| compound | case | theory | remark | result |
|---|---|---|---|---|
| N solute at the hcp Ru (21-31) twin boundary | interstitially segregated, 1.07 solute atoms per square nanometre | LAK + Landauer transport | the same calculation in r2SCAN missed its lab check on pure metals' clean boundaries; may not be converged | increase in resistance-area product over the clean boundary 0.043 fΩ m²; Sharvin-corrected specific resistance 0.821 fΩ m²; electron reflection coefficient R (mean) 55.5 %; Landauer G/A 0.6763 ×10¹⁵ S/m² |
| Ni substituting for Ti at the (011) twin boundary in C54 TiSi2 | 0.88 solute atoms per nm², with a the shortest axis and c the longest | PBEsol + Landauer transport | the same calculation in r2SCAN missed its lab check on pure metals' clean boundaries; may not be converged | increase in resistance-area product over the clean boundary 0.443 fΩ m²; Sharvin-corrected specific resistance 1.23 fΩ m²; electron reflection coefficient R (mean) 42.9 %; Landauer G/A 0.3495 ×10¹⁵ S/m² |
| Mn-decorated Σ5 (210)[001] symmetric tilt GB in face-centred cubic Rh | on Rh sites, solute coverage 6.19 atoms/nm² | r2SCAN + Landauer transport | this method missed its lab check on pure metals' clean boundaries; what a magnetic solute adds depends strongly on the functional; may not be converged | increase in resistance-area product over the clean boundary 0.242 fΩ m²; Sharvin-corrected specific resistance 0.550 fΩ m²; electron reflection coefficient R (mean) 56.5 %; Landauer G/A 1.026 ×10¹⁵ S/m² |
| C interstitial at the asymmetric Σ75 (3 -4 0)/(2 -11 10) grain boundary in bcc Mo (52.2°) | number 42 of 140 candidate sites, most stable first, ranked by a machine-learned force field, solute areal density 0.67 nm⁻² | PBEsol + Landauer transport | the same calculation in r2SCAN missed its lab check on pure metals' clean boundaries | increase in resistance-area product over the clean boundary 0.025 fΩ m²; Sharvin-corrected specific resistance 0.932 fΩ m²; mean reflection coefficient for electrons arriving from the (3 -4 0) grain 53.5 %; mean reflection coefficient for electrons arriving from the (2 -11 10) grain 52.8 %; Landauer G/A 0.5701 ×10¹⁵ S/m² |